DFT results

[PBEsol] Hf4Ir4Co2Ni2Al3Ga (Fmm2): mass density = 13.31 g/cm³, average nearest-neighbor distance ⟨d_NN⟩ = 2.654 Å, unit-cell edge length a = 8.701 Å, lattice constant b = 8.702 Å, unit-cell edge length c = 12.32 Å, mean nearest-neighbour (NN) distance of aluminum for a coordination number of 8 = 2.657 Å
[r2SCAN] Ag3O4 (P2_1/c), (010) facet, 13.8 Å thick film: density of electronic states g(E) within roughly 0.2 eV on either side of the Fermi level = 0.532 states/eV per atom
[r2SCAN] Ni6Fe5Ge (Immm), (001) facet, 5.2 Å thick film: density of electronic states g(E) within roughly 0.2 eV on either side of the Fermi level = 0.741 states/eV per atom, highest spin magnetic moment among all atomic sites = 3.310 μB
[mBJ] Mo2W2S7Te (Pm), substitutional bismuth impurity at the molybdenum site (next to 5 S and 1 Te), substituted fraction x = 1/4 (remark: doubtful): net μ_spin per cell = 0.222 μB, highest spin magnetic moment among all atomic sites = 0.124 μB
[r2SCAN+rVV10] rock-salt SnTe (Fm-3m), Zr substituting for Sn, 1 in 16: substitution energy E_sub = -0.11 eV
[r2SCAN] InZnPt2Sr (I-4m2), neutral platinum-on-indium antisite defect, 25-atom supercell, elemental reference states: formation energy E_f = 0.68 eV
[HSE06] Sr3Li4Ge2N6 (C2/m), neutral nitrogen vacancy (4-fold site), 45-atom simulation cell: calculated largest E_g near the Fermi energy = 2.019 eV, calculated electronic gap between occupied and empty levels = 0.821 eV, net μ_spin per cell = 1 μB
[LDA] Al2AgMn (P4/mmm), (110) facet, 9.8 Å thick film (remark: doubtful): density of electronic states g(E) within roughly 0.2 eV on either side of the Fermi level = 0.522 states/eV per atom, spin polarisation of the electronic states near the Fermi level = -15.59 %
[vdW-DF] FeBa3Sb2O6 (P-3m1), (10-10) facet, 5.0 Å thick film (remark: not the ground state): E_vac − E_F = 3.14 eV
[r2SCAN] MoW2Ta, (010) slab, thickness t ≈ 11 Å (ordered-cell indices), Nb substitution at the outermost Mo sites: density of electronic states g(E) within roughly 0.2 eV on either side of the Fermi level = 0.636 states/eV per atom
[r2SCAN] Al4CuNi2Pt (P4mm), (110) facet, 8.2 Å thick film: E_vac − E_F = 4.79 eV
[optPBE-vdW] inverse spinel Co2NiO4 (Imma), neutral nickel-on-cobalt antisite defect (6-fold site), 28-atom simulation cell (remark: doubtful): density of electronic states g(E) within roughly 0.4 eV on either side of the Fermi level = 0.467 states/eV per atom, spin polarisation of the electronic states near the Fermi level = -70.61 %, net μ_spin per cell = 7 μB, highest spin magnetic moment among all atomic sites = 2.359 μB
[PBEsol] Cu2Ca2Sr (P4/mbm), substitutional sodium impurity at the strontium site, substituted fraction x = 1/6: density of electronic states g(E) within roughly 0.4 eV on either side of the Fermi level = 0.681 states/eV per atom
[r2SCAN+D3(BJ)] Cs2MoOBr5 (I4mm), (100) surface, 15.0 Å film: magnetic moment per atom = 0.11 Bohr magnetons per atom
[PBEsol] NiZrSi (Imm2): density of electronic states g(E) within roughly 0.4 eV on either side of the Fermi level = 0.579 states/eV per atom
[GAM] CuAg5Sc6 (Immm), neutral silver vacancy (next to 6 Ag and 8 Sc), 24-atom simulation cell: density of electronic states g(E) within roughly 0.4 eV on either side of the Fermi level = 1.300 states/eV per atom
[EAM (force field)] PdCo3Fe3 (I4mm): average volume per atom = 11.8 A^3/atom
[r2SCAN] MnCuSrGe2 (I-4m2), (100) facet, 4.2 Å thick film: density of electronic states g(E) within roughly 0.2 eV on either side of the Fermi level = 0.295 states/eV per atom, spin polarisation of the electronic states near the Fermi level = 90.59 %, highest spin magnetic moment among all atomic sites = 3.928 μB
[SevenNet-l3i5 (machine-learned potential)] Mg3HfTiMnN6 (C2): Hill shear modulus = 100.5 GPa, Young's modulus E in the Hill approximation = 254.9 GPa, maximum zone-centre vibrational frequency of the computational cell = 657.7 1/cm, ΔH_mix relative to Mg3HfTi2N6 (C2/m) and Mg3HfMn2N6 (C2/m) = 3.722 meV atom⁻¹, ν (Hill average) = 0.268, isotropic aggregate V_P = 7.291 km s⁻¹
[HSE06] L12 ZnCu3, (111) facet, 6.3 Å thick film (remark: doubtful: it includes the strain energy of another functional's geometry): surface energy per unit area = 1.17 J/m²
[r2SCAN] HfV4W4 (Imm2): average volume per atom = 15.3 A^3/atom
[r2SCAN+rVV10] SnHfS4 (C2/c), two-dimensional structure, 1 layer thick (remark: doubtful: it includes the strain energy of another functional's geometry): formation energy = -1.12 eV per atom
[r2SCAN] AlAuCa (P4/nmm), (100) facet, 10.7 Å thick film: calculated bandgap = 0.00 eV
[PBEsol] AlMnB (C2/m), (010) facet, 5.8 Å thick film: density of electronic states g(E) within roughly 0.2 eV on either side of the Fermi level = 0.625 states/eV per atom, spin polarisation of the electronic states near the Fermi level = -29.36 %, highest spin magnetic moment among all atomic sites = 1.845 μB
[HSE06] TiSiC2 (P-4m2), (100) surface, 14.3 Å film: electron affinity χ = 3.54 eV
[r2SCAN-L] In4TeS3 (Fmm2): average volume per atom = 28.2 A^3/atom
[r2SCAN] WBaO4 (C2/c), substitutional platinum impurity at the tungsten site, substituted fraction x = 1/4 (remark: doubtful): calculated largest E_g near the Fermi energy = 2.049 eV
[r2SCAN] Mg6CdZnO8 (Cmmm), neutral H interstitial, 32-atom cell, from the pure elements: formation energy E_f = 3.10 eV
[LDA] SnSiO4 (I4_1md): calculated bandgap = 2.36 eV
[OFR2] Pd2GeSi (P4mm), (110) facet, 14.5 Å thick film: calculated bandgap = 0.00 eV
[HSE06] HfZr2TiN4 (P4mm), Nb substituting for Zr (site 1 of 2), 1 in 8: density of electronic states g(E) within roughly 0.4 eV on either side of the Fermi level = 0.285 states/eV per atom
[PBEsol] Al2NiRu (P4/mmm): average volume per atom = 12.5 A^3/atom